With HSE, we obtain for CaHf₃Se₆Cl₂ in R3̄m a calculated direct band gap of 2.29 eV.
Calculations on O'3-NaNiO₂ (element: Na) with r²SCAN yield an energy above hull after full Na removal of 11 meV atom⁻¹.
With r²SCAN, we obtain for Yb3SiO5 in I4/mcm a formation energy from the elements of -3.12 eV/atom.
With r²SCAN, we obtain for TiP-type MoC a shear modulus G of 224.3 GPa and a Young's modulus (Y) of 558 GPa.
Calculations on Y₃ScIn₄ in Im3̄m with GGA-PBE yield a calculated band gap of 0.00 eV.
With GGA-PBE, we obtain for CsMnGeTe₄ in I222 a calculated direct band gap of 0.41 eV.
With r²SCAN, we obtain for Sr3Fe2Si3O12 in Ia-3d a maximum on-site magnetic moment of 4.00 Bohr magnetons, a magnetization of 0.00 T and an energy of the lowest non-ferromagnetic order relative to the ferromagnetic state of -11 meV per magnetic atom.
Calculations on Co₅S₄Br₂ in P4̄m2 with r2SCAN+rVV10 yield a crystal density of 4.39 g/cm3, an E_hull (compound itself excluded from the hull) of 16 meV atom⁻¹ and an atomisation energy per atom of 4.17 eV/atom.
With r2SCAN+rVV10, we obtain for BaFe₂AsTe₂ in Cmcm a maximum on-site magnetic moment of 3.03 Bohr magnetons, a magnetization of 0.00 T and an energy of the lowest non-ferromagnetic order relative to the ferromagnetic state of -236 meV per magnetic atom.
Calculations on spinel Ni₃O₄ with r2SCAN+U yield a formation energy from the elements of -1.02 eV/atom.
With r2SCAN+rVV10, we obtain for BaMgGe in P4/nmm a crystal density of 4.58 g/cm3, an atomisation energy per atom of 3.36 eV/atom and a density of states at the Fermi level of 0.079 per eV per atom. Measurements on BaMgGe (P4/nmm) find a density of 4.56 g/cm³ (anti-PbFCl type, from cell volume, X-ray).
With GLLB-SC, we obtain for rock-salt AgBr in Fm3̄m a calculated difference between the direct and fundamental band gaps (GLLB-SC) of 1.55 eV.
With r2SCAN+U+rVV10, we obtain for WHBr₂ in Cmcm a crystal density of 6.09 g/cm3.
With r²SCAN, we obtain for Cd₅(BO₃)₃Cl in Cm a calculated band gap of 2.44 eV.
Calculations on CaBe₁₃ in Fm3̄c with r2SCAN+rVV10 yield a crystal density of 1.95 g/cm3, an E_hull (compound itself excluded from the hull) of -70 meV atom⁻¹, an atomisation energy per atom of 3.87 eV/atom and a density of states at the Fermi level of 0.10 per eV per atom. In experiments on it, the density is 1.904 g/cm³ (X-ray density).
Calculations on BaAu2 in Pnma with GGA-PBE yield a magnetic moment of 0.00 μ_B/atom.